Simulation summary

Task: estimate the SevenNet-l3i5 (machine-learned potential) result for PbVO₂H (P4/mmm) (remark: not the ground state; doubtful: it relaxed to a cell whose proportions differ from the given one's by over 8%).
Answer: elastic constant C11 144.2 GPa, elastic constant C12 172.5 GPa, elastic constant C13 53.22 GPa, elastic constant C33 149.4 GPa and elastic constant C44 26.93 GPa

Task: estimate the HSE result for Nb₅V₂ (R3̄m).
Answer: calculated band gap 0.0 eV